First-principles data

crystal	symmetry	system	functional	remark	result
Mg2BrI3	Pm, no. 6	-3% uniaxial strain along [010]	rVV10	-	lowest zone-center optical phonon frequency (negative if imaginary) 63.08 cm⁻¹
NiPt2Au9	C2/m, no. 12	-1.5% biaxial strain in the (001) plane	EAM (force field)	without LO-TO splitting	highest phonon wavenumber at q = 0 (without LO–TO splitting) 171 cm⁻¹
Fe2NiTe3	R-3c	-	DFT (r2SCAN)	-	mass density 8.763 g/cm^3; average nearest-neighbor distance 2.591 angstrom; a-axis lattice constant 6.757 angstrom; c 15.91 angstrom; average distance from Fe to its 8 nearest neighbors 2.623 angstrom; average distance from Ni to its 8 nearest neighbors 2.626 angstrom
LaPd2SbAs	Cmcm	on the lattice of LaMn2SbAs	hybrid DFT (HSE06)	-	D(E) averaged from about 0.2 eV below to about 0.2 eV above EF 0.555 states/eV per atom